Relaxed structures from a DFT study of CHCHCCHCH adsorbed on Ir(100)

They can include metastable forms and reference structures, such as a clean host or a free molecule. Learned potentials proposed many of the starting structures, and made any amorphous part.

A slab (C5H4Ir80), relaxed in rev-vdW-DF2 with the first 48 atoms held:
89
Lattice="10.9144 0 0 0 10.9144 0 0 0 25" pbc="T T F"
Ir 0 0 6
Ir 2.729 0 6
Ir 5.457 0 6
Ir 8.186 0 6
Ir 0 2.729 6
Ir 2.729 2.729 6
Ir 5.457 2.729 6
Ir 8.186 2.729 6
Ir 0 5.457 6
Ir 2.729 5.457 6
Ir 5.457 5.457 6
Ir 8.186 5.457 6
Ir 0 8.186 6
Ir 2.729 8.186 6
Ir 5.457 8.186 6
Ir 8.186 8.186 6
Ir 1.364 1.364 7.929
Ir 4.093 1.364 7.929
Ir 6.822 1.364 7.929
Ir 9.55 1.364 7.929
Ir 1.364 4.093 7.929
Ir 4.093 4.093 7.929
Ir 6.822 4.093 7.929
Ir 9.55 4.093 7.929
Ir 1.364 6.822 7.929
Ir 4.093 6.822 7.929
Ir 6.822 6.822 7.929
Ir 9.55 6.822 7.929
Ir 1.364 9.55 7.929
Ir 4.093 9.55 7.929
Ir 6.822 9.55 7.929
Ir 9.55 9.55 7.929
Ir 0 0 9.859
Ir 2.729 0 9.859
Ir 5.457 0 9.859
Ir 8.186 0 9.859
Ir 0 2.729 9.859
Ir 2.729 2.729 9.859
Ir 5.457 2.729 9.859
Ir 8.186 2.729 9.859
Ir 0 5.457 9.859
Ir 2.729 5.457 9.859
Ir 5.457 5.457 9.859
Ir 8.186 5.457 9.859
Ir 0 8.186 9.859
Ir 2.729 8.186 9.859
Ir 5.457 8.186 9.859
Ir 8.186 8.186 9.859
Ir 1.359 1.359 11.816
Ir 4.087 1.359 11.812
Ir 6.825 1.377 11.836
Ir 9.553 1.364 11.825
Ir 1.359 4.098 11.816
Ir 4.087 4.098 11.812
Ir 6.825 4.08 11.836
Ir 9.553 4.093 11.825
Ir 1.369 6.823 11.809
Ir 4.094 6.82 11.818
Ir 6.824 6.81 11.823
Ir 9.556 6.822 11.82
Ir 1.369 9.549 11.809
Ir 9.556 9.549 11.82
Ir 4.094 9.552 11.818
Ir 6.824 9.561 11.823
Ir 2.727 2.729 13.631
Ir 5.409 2.729 13.641
Ir 2.718 5.464 13.637
Ir 5.443 5.461 13.641
Ir 0.014 8.186 13.63
Ir 2.726 8.186 13.635
Ir 5.458 8.186 13.639
Ir 8.187 8.186 13.629
Ir 2.718 10.907 13.637
Ir 5.443 10.91 13.641
Ir 0.082 2.728 13.684
Ir 8.067 2.728 13.723
Ir 0.011 5.459 13.717
Ir 8.156 5.489 13.709
Ir 0.012 10.912 13.717
Ir 8.156 10.882 13.709
C 9.601 2.727 15.169
C 9.592 0.195 15.266
C 9.592 5.26 15.266
C 9.059 1.477 15.652
C 9.057 3.978 15.651
H 9.534 6.059 16.015
H 9.535 10.31 16.014
H 8.353 1.51 16.494
H 8.351 3.945 16.492

A slab (C5H4Ir80), relaxed in rev-vdW-DF2 with the first 48 atoms held:
89
Lattice="10.9144 0 0 0 10.9144 0 0 0 25" pbc="T T F"
Ir 0 0 6
Ir 2.729 0 6
Ir 5.457 0 6
Ir 8.186 0 6
Ir 0 2.729 6
Ir 2.729 2.729 6
Ir 5.457 2.729 6
Ir 8.186 2.729 6
Ir 0 5.457 6
Ir 2.729 5.457 6
Ir 5.457 5.457 6
Ir 8.186 5.457 6
Ir 0 8.186 6
Ir 2.729 8.186 6
Ir 5.457 8.186 6
Ir 8.186 8.186 6
Ir 1.364 1.364 7.929
Ir 4.093 1.364 7.929
Ir 6.822 1.364 7.929
Ir 9.55 1.364 7.929
Ir 1.364 4.093 7.929
Ir 4.093 4.093 7.929
Ir 6.822 4.093 7.929
Ir 9.55 4.093 7.929
Ir 1.364 6.822 7.929
Ir 4.093 6.822 7.929
Ir 6.822 6.822 7.929
Ir 9.55 6.822 7.929
Ir 1.364 9.55 7.929
Ir 4.093 9.55 7.929
Ir 6.822 9.55 7.929
Ir 9.55 9.55 7.929
Ir 0 0 9.859
Ir 2.729 0 9.859
Ir 5.457 0 9.859
Ir 8.186 0 9.859
Ir 0 2.729 9.859
Ir 2.729 2.729 9.859
Ir 5.457 2.729 9.859
Ir 8.186 2.729 9.859
Ir 0 5.457 9.859
Ir 2.729 5.457 9.859
Ir 5.457 5.457 9.859
Ir 8.186 5.457 9.859
Ir 0 8.186 9.859
Ir 2.729 8.186 9.859
Ir 5.457 8.186 9.859
Ir 8.186 8.186 9.859
Ir 1.367 1.369 11.814
Ir 4.094 1.362 11.803
Ir 6.827 1.363 11.798
Ir 9.571 1.381 11.829
Ir 1.365 4.097 11.837
Ir 4.096 4.091 11.825
Ir 6.817 4.094 11.81
Ir 9.545 4.102 11.831
Ir 1.373 6.805 11.843
Ir 4.083 6.819 11.832
Ir 6.806 6.82 11.813
Ir 9.543 6.821 11.815
Ir 1.357 9.55 11.808
Ir 4.093 9.552 11.804
Ir 6.829 9.552 11.801
Ir 9.555 9.553 11.816
Ir 8.183 0.001 13.632
Ir 5.478 2.704 13.623
Ir 8.162 2.72 13.629
Ir 8.148 5.466 13.632
Ir 2.722 8.238 13.63
Ir 5.471 8.213 13.622
Ir 8.179 8.189 13.632
Ir 10.901 8.188 13.64
Ir 0.003 10.905 13.638
Ir 2.733 10.912 13.626
Ir 5.465 10.913 13.627
Ir 2.775 2.663 13.688
Ir 5.475 5.428 13.721
Ir 10.872 5.494 13.715
Ir 10.878 2.674 13.758
Ir 2.647 5.603 13.851
C 2.462 3.887 15.215
C 10.867 4.184 15.279
C 4.315 5.6 15.357
C 1.122 3.444 15.635
C 3.193 4.902 15.897
H 10.01 4.144 15.96
H 4.584 6.477 15.964
H 1.079 2.728 16.466
H 2.731 5.324 16.8
